Computed values

Q: What does r²SCAN+rVV10 give for CoNi2Pt (No. 22)?
A: The magnetization M is 0.98 Bohr magnetons per atom.